r2SCAN+rVV10 gives BiS2 (space group C2/m) a net magnetic moment of 0.00 μB per atom.

r²SCAN predicts that LuMgNi2 (space group Fm-3m, #225) has a net magnetic moment of 0.00 μB per atom.

HSE predicts that Cd2GeP4Si (space group I-4, #82) has a net magnetic moment of 0.00 μB per atom.

r²SCAN predicts that Mg3Sb2Se6 (space group C2/m, #12) has a net magnetic moment of 0.00 μB per atom.

r²SCAN predicts that B2Co2Y (space group I4/mmm, #139) has a net magnetic moment of 0.00 μB per atom.

r2SCAN+rVV10 gives Ba3Ge (space group Cmcm, #63) a net magnetic moment of 0.00 μB per atom.

r2SCAN+rVV10 predicts that SnS (space group R-3m) has a net magnetic moment of 0.00 μB per atom.

r2SCAN+rVV10 predicts that BaBiO3 (space group Pm-3m) has a net magnetic moment of 0.00 μB per atom.

r²SCAN predicts that AsCuLi2 (space group F-43m, #216) has a net magnetic moment of 0.00 μB per atom.

r²SCAN gives ordered TiGe0.5Si1.5 (space group C2, #5) a net magnetic moment of 0.00 μB per atom.

r2SCAN+D4 predicts that Ge11S14 (space group Amm2, #38) has a net magnetic moment of 0.00 μB per atom.

r2SCAN+rVV10 predicts that Zn2AuInSn2Te8 (space group C2/m) has a net magnetic moment of 0.00 μB per atom.

r²SCAN gives Ca3CdO8 (space group R-3, #148) a net magnetic moment of 0.00 μB per atom.

HSEsol gives Ga4SiTe4 (space group I-4, #82) a net magnetic moment of 0.00 μB per atom.

r2SCAN+rVV10 gives In3Se2Te2 (space group C2/m, #12) a net magnetic moment of 0.00 μB per atom.

r2SCAN+rVV10 gives ordered Ga0.75Al0.25As (space group I-42m, #121) a net magnetic moment of 0.00 μB per atom.